Relaxed structures from a DFT study of interstitial Cu at the In core of the 30° Shockley partial in InP (F-43m)

They can include metastable forms and reference structures, such as a clean host or a free molecule. Learned potentials proposed many of the starting structures, and made any amorphous part.

The defect in the dipole's cell (CuIn288P288, charge +3), relaxed in r2SCAN:
577
Lattice="22.3452 -20.4671 0.9988 21.172 20.4671 -0.9253 0 0 16.707" pbc="T T T"
P 13.007 9.782 -0.403
In 27.536 7.237 -0.253
P 27.512 9.785 -0.257
In 15.434 10.624 -0.283
In 29.904 10.654 -0.348
P 15.465 13.193 -0.266
P 17.894 6.387 -0.228
P 25.141 6.376 -0.192
In 20.31 7.227 -0.192
P 20.284 9.782 -0.212
In 22.695 10.63 -0.206
P 22.699 13.185 -0.172
In 17.892 14.033 -0.181
In 25.104 14.038 -0.204
P 22.809 2.967 -0.101
In 25.203 3.825 -0.125
P 17.964 16.595 -0.091
P 25.129 16.591 -0.124
In 20.392 17.468 -0.07
In 15.859 0.442 0.037
In 22.938 0.415 0.034
P 13.522 -0.478 0.139
In 20.702 -2.983 0.174
In 13.549 -3.031 0.291
In 27.98 -3.005 0.256
P 30.531 -7.234 0.398
P 32.989 -3.734 0.388
In 11.176 -6.558 0.479
In 32.948 -6.338 0.492
P 11.227 -4.046 0.49
P 8.738 -7.277 0.615
In 6.346 -3.004 0.732
In 35.469 -3.011 0.815
In 33.684 0.602 0.77
P 6.39 -0.442 0.865
In 4.058 0.469 0.981
P 42.945 -0.438 1.085
In 40.554 0.426 1.148
P 35.884 -0.501 1.25
P 4.407 3.002 1.237
In 6.861 3.829 1.301
P 6.92 6.386 1.419
In 35.996 3.887 1.496
P 35.972 6.43 1.536
P 9.972 -0.635 1.627
In 9.359 7.194 1.618
P 11.891 2.92 1.716
P 33.543 3.141 1.709
In 31.118 7.334 1.702
P 31.128 9.864 1.736
In 11.794 10.652 1.666
In 14.301 3.823 1.844
P 14.244 6.38 1.764
P 28.758 6.395 1.832
In 16.666 7.225 1.849
P 16.653 9.785 1.817
In 26.306 10.634 1.839
In 28.811 3.844 1.867
P 21.523 6.378 1.905
In 23.928 7.229 1.895
P 23.902 9.782 1.881
In 19.073 10.627 1.875
P 19.094 13.187 1.908
P 26.304 13.186 1.871
In 21.509 14.042 1.925
P 31.447 -0.407 2.041
P 19.184 2.976 1.957
P 26.429 2.975 1.971
In 21.591 3.825 1.976
P 21.568 16.601 2.013
In 23.98 17.469 1.99
P 24.163 -0.447 2.132
In 12.242 0.41 2.141
In 19.349 0.429 2.14
In 26.541 0.427 2.1
In 21.944 -16.616 2.233
P 16.951 -0.424 2.187
P 19.527 -17.483 2.272
P 22.008 -14.059 2.326
In 24.428 -13.208 2.335
In 21.994 -6.394 2.341
P 21.926 -3.839 2.269
In 17.104 -2.976 2.299
In 24.335 -2.999 2.281
In 17.212 -13.184 2.38
P 17.203 -10.636 2.418
P 24.449 -10.648 2.37
In 19.615 -9.79 2.37
In 26.872 -9.806 2.418
P 19.583 -7.237 2.356
P 26.868 -7.239 2.39
In 14.755 -6.393 2.443
P 14.71 -3.841 2.406
P 29.27 -3.814 2.368
In 29.29 -6.393 2.464
In 9.961 -3.098 2.472
In 31.708 -2.983 2.45
P 31.726 -10.694 2.565
In 12.377 -9.797 2.56
P 12.358 -7.255 2.605
P 34.164 -7.232 2.604
In 7.531 -6.43 2.712
Cu 32.154 1.623 2.697
In 36.604 -6.438 2.824
P 7.558 -3.882 2.771
In 7.82 0.43 2.797
P 36.669 -3.871 2.912
In 39.112 -3.015 3.002
P 2.971 -0.439 3.089
In 0.588 0.437 3.142
P 39.365 -0.459 3.237
In 37.016 0.46 3.32
P 8.134 2.928 3.374
P 37.133 3.003 3.57
In 34.807 7.3 3.641
In 10.592 3.719 3.744
P 10.583 6.304 3.729
P 32.357 6.582 3.797
In 12.999 7.202 3.835
P 13.006 9.779 3.774
In 29.916 10.679 3.836
P 30.063 2.968 3.949
In 32.374 4.099 3.858
In 27.542 7.248 3.92
P 27.523 9.797 3.919
In 15.433 10.617 3.9
P 15.464 13.184 3.922
P 15.525 2.97 3.97
In 17.948 3.819 4.027
In 25.208 3.834 4.047
P 17.885 6.376 3.95
P 25.148 6.384 3.983
In 20.301 7.225 3.986
P 20.284 9.782 3.966
In 22.696 10.636 3.971
P 22.714 13.195 4.005
In 17.889 14.029 3.998
In 25.122 14.056 3.972
P 22.817 2.971 4.072
P 17.952 16.591 4.09
P 25.189 16.616 4.052
In 20.377 17.456 4.112
P 27.74 -0.468 4.212
P 20.584 -0.436 4.218
In 15.659 0.427 4.236
In 22.971 0.422 4.212
In 30.1 0.375 4.173
P 23.13 -17.474 4.32
In 25.555 -16.613 4.331
In 18.373 -16.599 4.38
P 25.627 -14.057 4.428
In 20.814 -13.195 4.42
P 23.211 -7.24 4.436
In 18.382 -6.387 4.447
P 18.32 -3.836 4.381
P 25.57 -3.848 4.386
In 20.72 -2.987 4.352
In 27.987 -3.023 4.43
P 13.221 -0.433 4.366
P 18.398 -14.047 4.46
In 28.054 -13.216 4.499
P 28.087 -10.652 4.518
P 20.817 -10.64 4.457
In 16.013 -9.782 4.517
In 23.234 -9.797 4.454
P 15.979 -7.238 4.514
In 25.629 -6.409 4.466
In 13.476 -2.981 4.472
P 13.609 -10.638 4.612
In 30.515 -9.817 4.632
P 30.526 -7.236 4.575
P 32.986 -3.773 4.587
In 32.95 -6.375 4.672
In 11.113 -6.347 4.666
P 11.057 -3.76 4.683
P 8.731 -7.244 4.795
In 6.433 -2.996 4.901
In 35.437 -3.022 4.984
P 6.731 -0.438 4.991
In 4.286 0.428 5.129
P 42.897 -0.451 5.278
P 35.712 -0.45 5.345
In 40.529 0.435 5.342
P 4.442 2.982 5.404
In 6.884 3.813 5.458
P 6.931 6.376 5.582
In 33.53 0.691 5.651
In 36.011 3.949 5.668
P 35.984 6.476 5.731
In 9.363 7.195 5.787
In 11.796 10.649 5.845
P 11.841 2.886 5.923
P 33.585 3.172 5.895
P 14.23 6.357 5.946
In 31.126 7.327 5.918
P 31.13 9.857 5.914
In 14.273 3.792 6.033
In 28.809 3.842 6.05
P 28.761 6.391 6
In 16.655 7.212 6.027
P 16.649 9.775 5.997
In 26.302 10.63 6.012
P 19.187 2.976 6.128
P 26.429 2.968 6.136
In 21.591 3.826 6.146
P 21.522 6.378 6.078
In 23.926 7.229 6.068
P 23.9 9.781 6.055
In 19.07 10.623 6.052
P 19.094 13.185 6.084
P 26.298 13.18 6.052
In 21.511 14.042 6.1
P 21.573 16.601 6.184
In 23.985 17.478 6.15
P 16.965 -0.435 6.282
P 24.173 -0.445 6.318
P 31.399 -0.446 6.283
In 19.355 0.427 6.273
In 26.557 0.42 6.303
In 21.946 -16.608 6.419
P 19.53 -17.477 6.461
P 22.004 -14.053 6.504
In 24.422 -13.199 6.514
P 24.445 -10.642 6.546
P 19.586 -7.229 6.541
In 21.998 -6.391 6.522
P 14.71 -3.852 6.531
P 21.931 -3.836 6.453
In 17.101 -2.985 6.455
In 24.34 -2.998 6.462
In 17.23 -13.166 6.564
P 17.208 -10.621 6.604
In 19.621 -9.782 6.552
In 26.868 -9.808 6.599
P 26.861 -7.244 6.568
In 14.76 -6.402 6.6
In 29.284 -6.411 6.647
P 29.249 -3.836 6.551
In 31.677 -3.012 6.623
In 12.104 0.403 6.562
P 31.727 -10.693 6.739
In 12.378 -9.807 6.694
P 12.36 -7.266 6.692
P 34.164 -7.236 6.789
In 7.524 -6.441 6.904
In 9.927 -3.097 6.913
In 36.599 -6.422 6.999
P 7.528 -3.899 6.992
P 36.653 -3.845 7.085
In 39.102 -3.015 7.18
P 2.997 -0.428 7.185
In 7.683 0.447 7.222
In 0.604 0.436 7.274
P 39.287 -0.449 7.402
In 36.933 0.481 7.474
P 8.091 2.965 7.575
P 9.933 -0.627 7.738
P 37.115 3.016 7.74
In 34.777 7.321 7.834
In 10.562 3.74 7.94
P 10.575 6.319 7.907
In 32.326 3.964 8.003
P 32.364 6.489 7.974
In 12.997 7.206 8.013
P 13.007 9.782 7.952
In 29.902 10.656 8.015
P 15.555 2.975 8.143
P 17.894 6.386 8.126
In 27.533 7.235 8.095
P 20.285 9.781 8.142
P 27.512 9.783 8.092
In 15.432 10.628 8.075
In 22.695 10.629 8.148
P 15.461 13.199 8.096
In 25.105 14.037 8.149
P 22.806 2.967 8.243
P 29.998 3.003 8.159
In 17.966 3.835 8.2
In 25.2 3.828 8.217
P 25.138 6.377 8.156
In 20.309 7.226 8.162
P 22.701 13.183 8.182
In 17.891 14.039 8.172
P 25.133 16.59 8.23
In 30.14 0.469 8.343
P 17.957 16.604 8.264
In 20.388 17.47 8.284
P 27.789 -0.455 8.394
P 20.535 -0.432 8.395
In 15.858 0.442 8.39
In 22.932 0.415 8.381
P 23.14 -17.476 8.494
In 25.567 -16.615 8.493
In 20.701 -2.983 8.526
P 13.522 -0.479 8.493
In 18.365 -16.6 8.563
P 25.63 -14.059 8.595
P 18.398 -14.049 8.642
In 20.814 -13.196 8.601
P 20.82 -10.642 8.636
In 23.236 -9.798 8.635
P 23.215 -7.24 8.615
In 18.367 -6.382 8.625
In 25.632 -6.405 8.646
P 18.296 -3.828 8.559
P 25.575 -3.844 8.566
In 13.549 -3.032 8.645
In 27.989 -3.011 8.616
In 28.061 -13.23 8.667
P 28.088 -10.663 8.693
In 15.994 -9.776 8.697
P 15.957 -7.227 8.695
P 13.577 -10.605 8.794
In 30.514 -9.825 8.811
P 30.523 -7.244 8.756
In 11.177 -6.56 8.834
P 11.227 -4.048 8.844
P 32.97 -3.777 8.763
In 32.944 -6.376 8.855
P 8.737 -7.276 8.971
In 6.348 -3.003 9.086
In 35.42 -3.016 9.172
P 6.396 -0.442 9.219
In 4.066 0.47 9.336
P 42.912 -0.434 9.437
P 35.684 -0.443 9.535
In 40.514 0.431 9.502
P 4.409 3.003 9.593
In 6.863 3.829 9.655
P 6.921 6.385 9.773
In 35.988 3.941 9.851
P 35.977 6.47 9.901
P 9.975 -0.636 9.982
In 9.36 7.193 9.972
In 11.795 10.648 10.024
In 33.531 0.68 10.056
P 11.893 2.921 10.07
P 33.564 3.163 10.078
P 14.244 6.38 10.119
In 31.134 7.309 10.073
P 31.131 9.843 10.085
In 14.302 3.823 10.199
In 28.768 3.867 10.243
P 28.753 6.41 10.181
In 16.667 7.225 10.203
In 23.928 7.227 10.248
P 16.654 9.785 10.17
P 23.903 9.78 10.233
In 19.074 10.627 10.227
In 26.306 10.631 10.191
P 26.305 13.184 10.224
P 19.185 2.975 10.309
P 26.402 2.968 10.313
In 21.592 3.823 10.326
P 21.523 6.376 10.257
P 19.095 13.187 10.257
In 21.51 14.042 10.277
In 23.982 17.468 10.341
P 21.57 16.6 10.362
P 31.363 -0.451 10.457
P 16.949 -0.426 10.54
P 24.155 -0.45 10.471
In 12.244 0.41 10.495
In 19.348 0.427 10.492
In 26.534 0.419 10.45
P 19.525 -17.481 10.639
In 21.945 -16.616 10.592
P 21.925 -3.839 10.62
In 24.332 -3 10.635
P 22.005 -14.06 10.682
In 17.221 -13.169 10.741
In 24.425 -13.211 10.69
P 24.445 -10.651 10.724
In 19.617 -9.784 10.725
P 19.583 -7.233 10.709
P 26.858 -7.249 10.746
In 21.994 -6.393 10.695
P 29.242 -3.839 10.733
In 17.103 -2.978 10.653
P 17.204 -10.625 10.773
In 26.867 -9.813 10.773
In 14.754 -6.396 10.798
In 29.279 -6.412 10.827
P 14.71 -3.843 10.759
In 9.963 -3.099 10.826
In 31.67 -3.013 10.808
P 31.726 -10.696 10.92
In 12.375 -9.803 10.919
P 12.358 -7.261 10.959
P 34.163 -7.237 10.968
In 7.53 -6.428 11.066
P 7.559 -3.88 11.125
In 36.594 -6.412 11.178
In 7.824 0.43 11.152
P 36.641 -3.837 11.27
In 39.092 -3.009 11.352
P 2.97 -0.44 11.436
In 0.587 0.437 11.481
P 39.276 -0.445 11.57
In 36.912 0.47 11.69
P 8.136 2.928 11.728
P 37.099 3.016 11.923
In 34.775 7.279 12.017
In 10.594 3.72 12.098
P 10.584 6.305 12.083
P 32.35 6.492 12.143
P 13.006 9.78 12.132
In 32.307 3.968 12.179
In 13 7.203 12.191
In 15.432 10.623 12.249
In 29.919 10.675 12.183
P 15.528 2.97 12.324
P 29.975 3.003 12.321
P 17.887 6.375 12.303
P 25.146 6.382 12.336
In 20.304 7.223 12.34
In 27.54 7.25 12.279
P 20.286 9.781 12.318
P 27.523 9.799 12.271
In 22.697 10.635 12.324
P 15.462 13.191 12.265
In 17.889 14.031 12.345
In 25.123 14.054 12.325
P 22.812 2.968 12.424
In 17.952 3.817 12.381
In 25.203 3.831 12.404
P 22.714 13.194 12.358
P 17.952 16.592 12.428
P 25.189 16.614 12.405
P 27.725 -0.458 12.55
In 30.073 0.464 12.483
In 20.376 17.459 12.457
P 20.581 -0.439 12.569
In 15.661 0.426 12.59
In 22.968 0.418 12.558
P 23.13 -17.476 12.676
In 18.345 -16.602 12.738
In 25.555 -16.613 12.686
P 25.56 -3.851 12.74
P 18.318 -3.84 12.734
In 20.717 -2.99 12.705
P 13.223 -0.433 12.72
P 25.626 -14.058 12.783
P 18.392 -14.049 12.818
In 20.808 -13.198 12.776
P 20.814 -10.643 12.811
In 23.23 -9.8 12.809
P 23.206 -7.243 12.79
In 18.378 -6.392 12.802
In 25.623 -6.41 12.821
In 13.477 -2.982 12.826
In 27.972 -3.006 12.79
In 28.053 -13.218 12.853
P 28.087 -10.655 12.872
In 16.004 -9.791 12.875
P 15.975 -7.244 12.869
P 30.525 -7.24 12.933
P 32.978 -3.769 12.94
P 13.601 -10.653 12.97
In 30.514 -9.819 12.988
In 32.946 -6.362 13.03
In 11.114 -6.349 13.02
P 11.059 -3.762 13.037
P 8.732 -7.247 13.145
In 6.432 -2.996 13.254
P 6.729 -0.437 13.343
In 35.422 -2.952 13.357
In 4.285 0.428 13.479
P 42.89 -0.448 13.607
P 35.62 -0.397 13.734
In 40.518 0.436 13.656
P 4.443 2.981 13.757
In 6.884 3.813 13.812
P 6.931 6.376 13.936
In 35.94 3.913 14.042
P 35.976 6.451 14.092
In 9.364 7.196 14.141
P 33.523 3.159 14.226
In 31.129 7.317 14.238
In 11.794 10.656 14.2
P 11.842 2.886 14.277
P 14.231 6.356 14.3
P 16.65 9.776 14.345
P 31.129 9.85 14.257
In 14.274 3.791 14.387
In 28.786 3.854 14.425
P 21.525 6.376 14.433
P 28.754 6.402 14.361
In 16.657 7.213 14.379
In 23.929 7.226 14.424
P 23.901 9.779 14.41
In 19.07 10.624 14.403
In 26.304 10.629 14.367
P 19.093 13.186 14.433
P 26.298 13.179 14.406
P 31.257 -0.467 14.54
P 19.19 2.975 14.484
P 26.411 2.968 14.498
In 21.596 3.823 14.503
In 21.509 14.043 14.451
P 21.571 16.603 14.532
In 23.983 17.478 14.501
P 16.968 -0.436 14.637
In 19.36 0.426 14.628
In 26.54 0.417 14.638
P 24.158 -0.448 14.668
In 33.492 0.676 14.689
P 19.515 -17.48 14.81
In 21.932 -16.611 14.769
P 21.926 -3.84 14.808
In 17.102 -2.986 14.809
In 24.334 -3 14.816
P 22 -14.057 14.858
In 17.213 -13.176 14.921
In 24.417 -13.203 14.868
P 24.441 -10.647 14.9
In 19.615 -9.787 14.906
P 26.852 -7.252 14.921
P 19.582 -7.235 14.895
In 21.993 -6.395 14.876
P 14.71 -3.853 14.885
P 29.226 -3.851 14.903
In 12.104 0.403 14.916
P 17.204 -10.629 14.959
In 12.376 -9.81 15.049
In 26.863 -9.814 14.952
P 12.361 -7.268 15.046
In 14.759 -6.404 14.954
In 29.272 -6.417 15
In 31.638 -2.984 14.953
P 31.728 -10.692 15.093
P 34.165 -7.228 15.143
In 7.524 -6.443 15.254
In 36.601 -6.416 15.345
P 7.527 -3.9 15.345
In 9.926 -3.097 15.266
P 36.665 -3.848 15.422
In 39.117 -3.021 15.528
P 2.993 -0.427 15.532
In 0.599 0.436 15.613
In 7.679 0.446 15.576
P 39.375 -0.468 15.741
In 37.003 0.372 15.818
P 8.09 2.964 15.929
P 9.931 -0.626 16.09
P 37.094 2.948 16.083
In 34.771 7.317 16.183
In 10.561 3.739 16.294
In 32.342 4.015 16.331
P 10.575 6.319 16.261
P 32.347 6.534 16.323
In 12.996 7.206 16.365
P 15.556 2.975 16.497
P 30.02 2.988 16.495
In 30.103 0.426 16.642
In 17.966 3.836 16.554
P 27.743 -0.457 16.746
P 23.137 -17.477 16.841
In 25.564 -16.615 16.844
P 20.539 -0.432 16.752
In 18.324 -16.62 16.912
P 25.631 -14.059 16.948
P 18.297 -3.829 16.913
P 25.568 -3.85 16.92
P 18.392 -14.065 16.993
In 20.805 -13.205 16.954
In 28.062 -13.228 17.02
P 28.091 -10.66 17.046
P 20.816 -10.649 16.988
In 23.231 -9.802 16.989
P 15.958 -7.227 17.049
P 23.211 -7.245 16.969
In 18.367 -6.382 16.98
In 25.627 -6.409 16.999
P 13.58 -10.607 17.148
In 15.994 -9.777 17.051
In 30.518 -9.816 17.164
